Calculated properties

CoCu₃ (Pmmn, orthorhombic) | r2SCAN (remark: not the ground state; doubtful: the cell isn't fully relaxed) | net spin moment 0.47 Bohr magnetons per atom
CuRh₂Te₄ (Fd3̄m, cubic) | SCAN (remark: doubtful: it includes the strain energy of another functional's geometry) | formation enthalpy -0.43 eV per atom
O₄Sn₂Zr (P4₂/mbc, tetragonal) | HSE06 | compression modulus 61 GPa
SeSiW (P4/nmm, tetragonal) | rev-vdW-DF2 | formation enthalpy -0.11 eV per atom
WRu8 (I4/mmm) | PBEsol | formation enthalpy 0.09 eV per atom
C₈HfMo₂TaZr₄ (C2/m, monoclinic) | PBEsol | cell volume per atom 11.7 Å³ per atom
Hg₃S₅Zn₂ (I4̄m2, tetragonal) | MS-PBEl | conduction-band effective mass 0.07 mₑ
C40 Al₂W | r2SCAN | cell volume per atom 15.2 Å³ per atom